DFT results

r²SCAN+rVV10 shifted to the HSE06 gap gives rhombohedral ordered InSe<sub>0.5</sub>S<sub>0.5</sub> (space group #160) a calculated blueshift of the absorption onset from the bandgap of 0.66 eV, an E<sub>onset</sub> (direct absorption, α = 10/μm) of 1.84 eV, a direct contribution to the absorption coefficient at 589 nm of 30 per μm and an ideal solar cell efficiency for a 0.5 μm thick absorber with direct absorption only of 10.9 %. r²SCAN+U shifted to the HSE06 gap predicts that orthorhombic thallium nickel gallium oxide TlNiGaO<sub>4</sub> (space group #74) has a calculated blueshift of the absorption onset from the bandgap of 0.94 eV, an E<sub>onset</sub> (direct absorption, α = 10/μm) of 3.50 eV, a direct contribution to the absorption coefficient at 589 nm of 0.027 per μm and an ideal solar cell efficiency for a 0.5 μm thick absorber with direct absorption only of 7.5 %.